Crystal & Case & Functional & Remark & ¹⁷O NMR quadrupolar coupling parameter C_Q [MHz] \\
\hline
amorphous InGaZnO4 with a low mass density of 4.75 g cm⁻³ & O atom (bonded to 1 In, 1 Ga and 1 Zn; to 2 In and 1 Zn without the defect; 3.87 Å from the defect) at interstitial H (charge -1; as a hydroxyl; nearest metals Ga at 2.5 Å, Zn at 2.5 Å, Ga at 2.9 Å, Zn at 2.9 Å and Zn at 3.2 Å) & HSE06 on r2SCAN geometries & such values missed their lab check; a learned potential made the glass; metals trap two of the electrons, and in HSE06 such forms are almost never as stable as charge +1; includes a lasting rearrangement of the glass & 5.45 \\